| compound | method | remark | thermochemical threshold at 0 K [eV] |
|---|---|---|---|
| the gas-phase dissociative ionization e⁻ + InF2(OH) → InF2 + OH⁺ + 2 e⁻ | PBE0-D3(BJ)//ωB97X-D3(BJ) | not checked against measurements | 16.19 |